Computed values

Formula	Symmetry	Case	Functional	Remark	Result	lab value
Nb2Mo2O11	R-3m, no. 166	W dopant on a Mo site, 1-in-4 replacement	HSE06+D3(BJ)	doubtful: it includes the strain energy of another functional's geometry	substitution energy E_sub -0.6 eV	-
Zr4CoPt	I422, no. 97	-	EAM (force field)	-	C44 45.42 GPa; Poisson's ratio (Voigt–Reuss–Hill average) 0.405; longitudinal acoustic velocity (polycrystalline average) 4.374 km/s; transverse elastic wave velocity in the polycrystal 1.752 km/s; θD from the mean sound velocity 219.2 K	-
LaMn4Al8	I4/mmm, no. 139	neutral Al antisite on the Mn site, 26 atoms per supercell	r²SCAN	not the ground state	mean density of states in a window of roughly ±0.4 eV centred on EF 0.476 states/eV per atom; electron spin polarization in an energy window around EF -34.63 %; net spin magnetization integrated over the cell 19.56 Bohr magnetons; maximum local spin moment 3.137 Bohr magnetons	-
Y5ScCu4	P4/mmm	-	r²SCAN	-	calculated electronic band gap 0.0 eV	-
L12 Pd3Fe	-	-	r²SCAN	-	net spin moment 1.1 Bohr magnetons per atom	saturation moment per atom 1 μB (Cu3Au type, approximate value)
Ca2RuH6	Fm-3m	-	DFT-LDA	-	average volume per atom 10 Å³/atom	-
TiNi4Al5	P4/mmm, no. 123	(110) surface, 8.1 Å thick layer	DFT-LDA	-	WF 4.6 eV	-
AgPdPb8	C222, no. 21	-	DFT-LDA	doubtful: it includes the strain energy of another functional's geometry	alloy formation enthalpy from the Ccce parent compounds PdPb4 and AgPb4 -3.550 meV/atom	-
SnPb3Se4	Cm, no. 8	-	rev-vdW-DF2	-	average distance from Sn to its 3 nearest neighbors 2.984 angstrom; average distance from Pb to its 3 nearest neighbors 3.067 angstrom	-
SrLaPd2As2	P-3m1, no. 164	K dopant on a Sr site, 1-in-4 replacement	BLYP	doubtful	mean density of states in a window of roughly ±0.4 eV centred on EF 0.376 states/eV per atom	-
ε-indium(II) selenide	P-6m2, no. 187	Fe dopant on a Se site (site 1 of 2), dopant: Fe, 25%	HSE	doubtful: the moment doesn't fit the electron count, so bands are partly filled on this k-mesh	calculated highest occupied to lowest unoccupied eigenvalue gap 0.000 eV; net spin magnetization integrated over the cell 2.879 Bohr magnetons; maximum local spin moment 2.876 Bohr magnetons	-
Ti3MoGa2	P4/mmm, no. 123	(110) surface, 9.0 Å thick layer	r2SCAN+SOC	-	WF 4.5 eV	-